Calculated properties

PET-OMat-S+D3(BJ) (machine-learned potential) gives a Ga-for-Be substitution in Be₂Cl₃I in #8 (1 of 12 replaced) a substitutional energy of 2.04 eV.

PBEsol gives an As-for-Ge substitution in Sn₂GeSi₂ in #2 (1 of 6 replaced) a substitutional energy of 0.34 eV.

PBEsol gives Cu substituting for Rh in MgScRhZn in F-43m (1 in 8) a substitutional energy of 0.74 eV.

SevenNet-0 (machine-learned potential) gives a F-for-O substitution in CaCuO₂ in #123 (1 of 16 replaced) a substitutional energy of -1.35 eV.